At the r2SCAN+rVV10 level, the (01-16) surface plane of CdTiSnS4Cl2 (P3m1, trigonal) shows a surface formation energy of 0.3 J/m^2.